zincite (ZnO), Tc on Zn's site, charge +2, spin 1/2, about Cs symmetry, nucleus: Zn with 4 O at 1.92 to 2.10 Å, 3.04 Å from the atom with the most spin, mean of 2 alike; HSE06 (remark: the ground state is unsure; the isotropic part lacks core polarization); isotropic part of the zinc-67 hyperfine coupling: 3.79 MHz; Zn-67 anisotropic HFCC A_dip (A∥ = A_iso + 2A_dip): 0.25 MHz
InGaZnO4 (P2/m), vanadium (V, which isn't a vacancy) on Ga's site, Ga and Zn ordered in rows, charge 0, spin 1, about Cs symmetry, nucleus: Zn with 4 O at 1.98 to 2.00 Å, 3.18 Å from the atom with the most spin, mean of 2 alike; PBEsol on HSE06 geometries (remark: the isotropic part lacks core polarization); isotropic part of the zinc-67 hyperfine coupling: 7.49 MHz; Zn-67 anisotropic HFCC A_dip (A∥ = A_iso + 2A_dip): 0.14 MHz
β-gallium sesquioxide, Li_{Ga}-Zn_{Ga} pair, charge 0, spin 1/2, on the Ga site with 4 O at a mean 1.84 Å and the Ga site with 4 O at a mean 1.84 Å, about C1 symmetry, nucleus: Zn with 4 O at 1.87 to 2.13 Å, part of the defect, 3.2 Å from the atom with the most spin; DD-PBE0 on HSE06 geometries (remark: the isotropic part lacks core polarization); isotropic part of the zinc-67 hyperfine coupling: -8.17 MHz; Zn-67 anisotropic HFCC A_dip (A∥ = A_iso + 2A_dip): -0.46 MHz
rutile tin(IV) oxide (P4_2/mnm), Al_{Sn}-Zn_{Sn} pair, charge -2, spin 1/2, about Cs symmetry, nucleus: Zn with 5 O at 2.04 to 2.10 Å, part of the defect, 2.35 Å from the atom with the most spin; DD-PBE0 on HSE06 geometries (remark: the isotropic part lacks core polarization); isotropic part of the zinc-67 hyperfine coupling: -4.12 MHz; Zn-67 anisotropic HFCC A_dip (A∥ = A_iso + 2A_dip): -0.16 MHz
monoclinic zirconium(IV) oxide (P2_1/c), Zn_{Zr}, charge -1, spin 1/2, about C1 symmetry, nucleus: Zn with 3 O at 2.00 to 2.05 Å, part of the defect, 2.6 Å from the atom with the most spin; PBEsol on HSE06 geometries (remark: this charge is never the stable one; the isotropic part lacks core polarization); isotropic part of the zinc-67 hyperfine coupling: -8.61 MHz; Zn-67 anisotropic HFCC A_dip (A∥ = A_iso + 2A_dip): 1.37 MHz
cubic yttrium sesquioxide (Ia-3), Zn_{Y}, charge +2, spin 3/2, on the Y site with 6 O at a mean 2.28 Å, about C3 symmetry, nucleus: Zn with 3 O at 1.94 Å, part of the defect, 2.91 Å from the atom with the most spin; DD-PBE0 on HSE06 geometries (remark: a lower, rearranged state exists; the ground state is unsure; the isotropic part lacks core polarization); isotropic part of the zinc-67 hyperfine coupling: -5.85 MHz; Zn-67 anisotropic HFCC A_dip (A∥ = A_iso + 2A_dip): 0.12 MHz
3C-carborundum, Zn_{Si}, 3C polytype, charge 0, spin 1, about C3v symmetry, nucleus: Zn with 4 C at 1.96 to 2.09 Å, part of the defect, 2.08 Å from the atom with the most spin; r2SCAN on HSE06 geometries (remark: the isotropic part lacks core polarization); isotropic part of the zinc-67 hyperfine coupling: -37.1 MHz; Zn-67 anisotropic HFCC A_dip (A∥ = A_iso + 2A_dip): -5.63 MHz